First-principles data

Sr4Fe3IrO12 [P4/m] was studied in r2SCAN+U, where its electrons per atom (filled shells, Fe 3d) equals 5.6, its band centre from the valence band top (filled shells, Fe 3d) equals -5.93 eV, its electrons per atom (filled shells, Ir 5d) equals 6.0, its band centre from the valence band top (filled shells, Ir 5d) equals -5.35 eV, its electrons per atom (filled shells, O 2p) equals 5.1 and its band centre from the valence band top (filled shells, O 2p) equals -2.78 eV.